formula, space group, functional, incompressibility [GPa]
Ag2HgGeSeS3, Pmn21, r²SCAN, 54